First-principles data

[GGA-PBE] Mg2Cd2Zn2SO5 (space group Cm): ΔHf = -1.49 eV atom⁻¹
[GGA-PBEsol] Ti2NbRu3 (space group Cmmm): ΔHf = -0.56 eV atom⁻¹
[vdW-DF2] CdCoO2 (space group R-3m) (remark: doubtful: it includes the strain energy of another functional's geometry): ΔHf = -1.06 eV atom⁻¹
[r2SCAN+D3(BJ)] skippenite (Bi2Se2Te) (space group R-3m), 2D slab, 1-layer (remark: doubtful: it includes the strain energy of another functional's geometry): ΔHf = -0.29 eV atom⁻¹
[revPBE] ordered Sn0.125Si0.375Ge0.5 (space group P-43m) (remark: doubtful: it includes the strain energy of another functional's geometry): ΔHf = 0.09 eV atom⁻¹
[r2SCAN meta-GGA] Ni2AuIn2 (space group P3m1) (remark: doubtful: it includes the strain energy of another functional's geometry): ΔHf = -0.17 eV atom⁻¹
[PBE+D3] ordered Sn0.5Si0.5C (space group Cm) (remark: doubtful: it includes the strain energy of another functional's geometry): ΔHf = 0.28 eV atom⁻¹
[GGA-PBEsol] Hf2TiNb2C2N3 (space group Imm2): ΔHf = -1.35 eV atom⁻¹
[MACE-MPA-0 (machine-learned potential)] Ta3S5Te (space group Cm) (remark: doubtful: it includes the strain energy of another functional's geometry): ΔHf = -0.89 eV atom⁻¹
[GGA-PBE] Si2CGe (space group R3m) (remark: doubtful: it includes the strain energy of another functional's geometry): ΔHf = 0.36 eV atom⁻¹
[GGA-PBE] SiGe3N4O2 (space group P1): ΔHf = -0.77 eV atom⁻¹
[r2SCAN meta-GGA] AlSiGeTaO8 (space group I-4m2) (remark: doubtful: it includes the strain energy of another functional's geometry): ΔHf = -2.63 eV atom⁻¹
[DFT-LDA] In3NP2 (space group P3m1) (remark: doubtful: it includes the strain energy of another functional's geometry): ΔHf = -0.05 eV atom⁻¹
[GGA-PBE] GeSi5 (space group P3m1): ΔHf = 0.02 eV atom⁻¹
[PBE+D3] Zn3CdS3Se (space group Amm2): ΔHf = -0.80 eV atom⁻¹
[GGA-PBE] Na2PdAs2 (space group Cmcm): ΔHf = -0.44 eV atom⁻¹
[GGA-PBE] GaAl5As5P (space group Pm): ΔHf = -0.48 eV atom⁻¹
[PET-OMat-S (machine-learned potential)] α-tin monosulfide (space group Pnma): ΔHf = -0.46 eV atom⁻¹ [experiment: formation enthalpy -100 kJ/mol (298 K)]
[MACE-MPA-0 (machine-learned potential)] B6P5N (space group P31m): ΔHf = -0.33 eV atom⁻¹
[r2SCAN+rVV10] TiZrCN (space group P4/mmm) (remark: doubtful: it includes the strain energy of another functional's geometry): ΔHf = -1.49 eV atom⁻¹
[DFT-LDA] InSbTe2Se, 2D slab (remark: doubtful: it includes the strain energy of another functional's geometry): ΔHf = -0.14 eV atom⁻¹
[r2SCAN meta-GGA] ordered Mg0.5Zn0.5O (space group C2/m): ΔHf = -2.26 eV atom⁻¹
[GGA-PBE] Bi2Sb2Se3Te3 (space group Cm): ΔHf = -0.23 eV atom⁻¹
[GGA-PBE] RbZnBr3 (space group P63/mmc): ΔHf = -1.30 eV atom⁻¹
[SevenNet-l3i5 (machine-learned potential)] TiSO (space group Cmmm): ΔHf = -1.94 eV atom⁻¹
[r2SCAN meta-GGA] Pt2Pd2GeSi3 (space group Pm): ΔHf = -0.57 eV atom⁻¹
[GGA-PBE] Al6AsP2Sb3 (space group Cm) (remark: doubtful: it includes the strain energy of another functional's geometry): ΔHf = -0.31 eV atom⁻¹
[LAK] ordered PbS0.5Se0.5 (space group P4mm) (remark: doubtful: it includes the strain energy of another functional's geometry): ΔHf = -0.70 eV atom⁻¹
[rSCAN] ZnCdGeSiO6 (space group R3) (remark: doubtful: it includes the strain energy of another functional's geometry): ΔHf = -2.01 eV atom⁻¹
[LAK] zinc-blende Si0.5Ge0.5 (remark: doubtful: it includes the strain energy of another functional's geometry): ΔHf = 0.05 eV atom⁻¹
[GGA-PBEsol] γ''-NbNi3: ΔHf = -0.32 eV atom⁻¹ [experiment: NbNi3 (δ): formation enthalpy -130 kJ/mol]
[PET-OMat-S (machine-learned potential)] ScMnNi2P2 (space group Pmc21): ΔHf = -0.84 eV atom⁻¹